PBEsol+U predicts that As$_{2}$CaCu$_{2}$F$_{2}$Pb in Imma has an electronic DOS in a window of about ±0.4 eV centered on the Fermi energy of 0.376 states/eV per atom.
BEEF-vdW predicts that a Sb$_{Ge}$ center (site 2 of 3) in ordered Sn$_{0.375}$Ge$_{0.625}$ in Fmm2 (site fraction 1/20) has an electronic DOS in a window of about ±0.4 eV centered on the Fermi energy of 0.138 states/eV per atom.
r2SCAN predicts that AgCu3 in R-3m has an enthalpy of formation of 0.10 eV per atom.
r²SCAN+rVV10 predicts that a Bi$_{S}$ center in GeS$_{2}$ in P4$_{2}$/nmc (site fraction 1/16) (remark: doubtful: the moment doesn't fit the electron count, so bands are partly filled on this k-mesh) has a net spin magnetic moment per cell of 0.556 μ_B and a highest spin magnetic moment among all atomic sites of 0.197 μ_B.
HSE06 predicts that HgMgS$_{3}$Zn (100) in Imm2 (7.9 Å slab) has a γ$_{surf}$ of 0.39 J/m2.
r²SCAN+SOC gives Ru2Al3 in I4/mmm an electronic DOS in a window of about ±0.4 eV centered on the Fermi energy of 0.306 states/eV per atom.
PBEsol+DMFT gives AgAl$_{3}$Co$_{2}$ (110) in P4/mmm (4.0 Å slab) a long-time d-shell moment in the paramagnet (maximum over sites) of 0.484 μ_B, a max. instantaneous d moment of 1.404 μ_B and a m*/m$_{band}$ of 1.761.
evGW0@r²SCAN predicts that Sn4Hg2S3Te3 in Pm has a median photon energy of the optical transitions of 2.626 eV.